{"compound": "the aqueous cleavage of the Si-Br bond of Si(SiH3)3-Br (a cluster model of silicon after a halogen's etch) by acid hydrolysis with H3O⁺", "system": "3 further explicit waters, etchant at 1 mol/L, associative path", "method": "DLPNO-CCSD(T)/CBS//B3LYP-D4 plus ωB97M-V/SMD solvation", "remark": "this method missed its lab check; a structure keeps a stray imaginary mode; probably too high, as the hydronium must stay beside the bond", "Gibbs energy of the reactant complex relative to the separated reactants (25 °C) [kJ/mol]": 37.3}
{"compound": "free pair of neutral strontium and yttrium atoms", "system": "lowest-energy electronic solution found, vs. two non-interacting atoms", "method": "scalar-relativistic Hartree-Fock", "remark": "not checked against measurements", "interaction energy (0.7 Å apart) [eV]": 745.0, "interaction energy (0.8 Å apart) [eV]": 476.3, "interaction energy (0.9 Å apart) [eV]": 315.5, "interaction energy (1 Å apart) [eV]": 213.2, "interaction energy (1.1 Å apart) [eV]": 146.8, "interaction energy (1.2 Å apart) [eV]": 101.9}